{"formula": "Cd3SSe2", "sg": "P3m1, #156", "xc": "PBEsol", "wavenumber of the lowest-lying optical phonon at the Brillouin zone centre (negative if imaginary) [cm-1]": 21.97, "mean phonon thermal conductivity κph at a temperature of 300 K [W m⁻¹ K⁻¹]": 5.874, "300 K lattice thermal conductivity (LTC) transverse to the c axis [W m⁻¹ K⁻¹]": 6.365, "isotopically pure lattice thermal conductivity κ_pure at 300 K, averaged over x, y and z [W m⁻¹ K⁻¹]": 6.007}